Simulation summary

PtSe2Br2, neutral selenium vacancy in a sheet, 20-atom cell, from the pure elements | PBEsol | formation energy: 2.1 eV
monoclinic TiVW4N6 in Pm, neutral nitrogen vacancy (site 1 of 6), 24-atom cell, from the pure elements | r²SCAN | formation energy: 1.5 eV
MgCo6SbAs3 in P-6m2, neutral Mg-on-Co antisite (4-fold site), 33-atom cell, from the pure elements | MACE-MPA-0 (machine-learned potential) | formation energy: 0.9 eV
ZrNi4Cu in F-43m, neutral Ni-on-Cu antisite, 24-atom cell, from the pure elements | PBEsol | formation energy: 0.2 eV
rhombohedral KBiSSe in R3m, neutral sulfur vacancy, 28-atom cell, from the pure elements | r²SCAN+SOC (remark: doubtful: it includes the strain energy of another functional's geometry) | formation energy: 2.2 eV
rhombohedral In7PAs4Sb2 in R3m, neutral indium-on-arsenic antisite defect (site 4 of 4), 42-atom cell, from the pure elements | LDA (remark: doubtful: it includes the strain energy of another functional's geometry) | formation energy: 1.8 eV
Sr2Ir2GaSi in P4mm, neutral Ir-on-Ga antisite, 24-atom cell, from the pure elements | r²SCAN+SOC | formation energy: 1.9 eV
trigonal Co2In3 in P-3m1, neutral indium interstitial, 30-atom cell, In-rich | MACE-MPA-0 (machine-learned potential) | formation energy: 1.8 eV
tetragonal CuAl7 in P4/mmm, neutral copper-on-aluminum antisite defect (site 3 of 4), 32-atom cell, Al-rich | SG4 (remark: doubtful: it includes the strain energy of another functional's geometry) | formation energy: 0.2 eV
orthorhombic NbW2MoB4 in Amm2, neutral boron vacancy (site 3 of 3), 24-atom cell, from the pure elements | r²SCAN | formation energy: 1.2 eV
ZrNbCN in P3m1, neutral Nb vacancy, 36-atom cell, from the pure elements | PBEsol | formation energy: 6.1 eV
tetragonal Pd6CuGa in P4/mmm, neutral nitrogen interstitial, 32-atom cell, from the pure elements | HSE06 (remark: doubtful: it includes the strain energy of another functional's geometry) | formation energy: 2.1 eV
hexagonal Mg14MnBi in P-6m2, neutral manganese-on-magnesium antisite defect (next to 10 Mg and 2 Mn), 32-atom cell, from the pure elements | MACE-MPA-0 (machine-learned potential) | formation energy: 0.8 eV
TiRu3O8 in P2/m, neutral O vacancy (site 1 of 4), 48-atom cell, from the pure elements | HSE06 (remark: doubtful: it includes the strain energy of another functional's geometry) | formation energy: 2.8 eV
tetragonal Ca2TaPt3Si4 in P-4m2, neutral silicon vacancy (site 1 of 3), 40-atom cell, from the pure elements | HSE06 (remark: doubtful: it includes the strain energy of another functional's geometry) | formation energy: 1.3 eV
tetragonal YAsTe in P4/nmm, neutral yttrium vacancy, 48-atom cell, from the pure elements | MS-PBEl (remark: doubtful: it includes the strain energy of another functional's geometry) | formation energy: 5.9 eV